The (110) surface of FeCo$_2$Pt$_3$ (space group P4/mmm, #123) (5.6 Å thick) was studied in GGA-PBEsol, where its surface formation energy equals 2.58 J/m².

The (100) surface of TiW (space group Cmmm, #65) (6.3 Å thick) was studied in SevenNet-l3i5 (machine-learned potential), where its surface formation energy equals 2.89 J/m².

Within PET-OMat-S (machine-learned potential), the (001) surface of sodium thallide (space group Fd-3m, #227) (5.8 Å thick) is found to have a surface formation energy of 0.31 J/m².

Within PBE+D3, the (010) surface of antimony(III) phosphate (space group P2$_1$/m, #11) (10.9 Å thick) (remark: doubtful: it includes the strain energy of another functional's geometry) is found to have a surface formation energy of 0.40 J/m².

Within PBE+D3, the (010) surface of ordered Sn$_{0.5}$Ge$_{0.5}$O$_2$ (space group Cmmm, #65) (6.6 Å thick) is found to have a surface formation energy of 1.05 J/m².

The (0001) surface of corundum-type Ti2O3 (space group R-3c) (4.7 Å film) was studied in GGA-PBEsol (remark: doubtful: it includes the strain energy of another functional's geometry), where its surface formation energy equals 1.24 J/m².

Within PET-OMat-S (machine-learned potential), the (111) surface of β-cobalt (4.0 Å thick) is found to have a surface formation energy of 2.03 J/m². Experiment gives Co (Fm-3m) a mean surface energy of 1.95 J/m² (solid-vapour, near melting point).

Within WC, the (110) surface of MoGeSi (space group I4mm, #107) (11.4 Å thick) (remark: doubtful: it includes the strain energy of another functional's geometry) is found to have a surface formation energy of 2.14 J/m².

Within r²SCAN, the (001) surface of trirutile cobalt tantalate (4.5 Å thick) is found to have a surface formation energy of 2.95 J/m².

Within GGA-PBE, the (11-20) surface of AgAl (space group R-3m) (5.8 Å film) (remark: doubtful: it includes the strain energy of another functional's geometry) is found to have a surface formation energy of 0.79 J/m².

The (100) surface of TaWMoSi$_6$ (space group Fmm2, #42) (4.6 Å thick) was studied in PET-MAD-S 1.6 (machine-learned potential), where its surface formation energy equals 2.16 J/m².

Within AM05, the (110) surface of B2 LuAu (5.0 Å thick) (remark: doubtful: it includes the strain energy of another functional's geometry) is found to have a surface formation energy of 1.34 J/m².

The (110) surface of FeSi-type PtAl (10.4 Å thick) was studied in MS2 (remark: doubtful: it includes the strain energy of another functional's geometry), where its surface formation energy equals 2.06 J/m².

The (11-20) surface of TiIn (space group P-6m2, #187) (4.6 Å thick) was studied in GGA-PBEsol (remark: doubtful: it includes the strain energy of another functional's geometry), where its surface formation energy equals 1.14 J/m².

The (11-20) surface of ordered In$_{0.4}$Ga$_{0.4}$Al$_{0.2}$P (space group R3m, #160) (6.0 Å thick) was studied in revPBE+D3(BJ) (remark: doubtful: it includes the strain energy of another functional's geometry), where its surface formation energy equals 1.07 J/m².

Within r²SCAN, the (100) surface of D022-TiGa3 (space group I4/mmm) (7.6 Å film) (remark: doubtful: it includes the strain energy of another functional's geometry) is found to have a surface formation energy of 1.66 J/m².